Computed values

compound & symmetry & theory & magnetic moment per atom [μB per atom] \\
\hline
ordered Sn0.1Si0.9 & No. 44 & DFT (r2SCAN) & 0.00 \\
Nb2O7Sn2 & No. 15 & DFT (r2SCAN) & 0.00 \\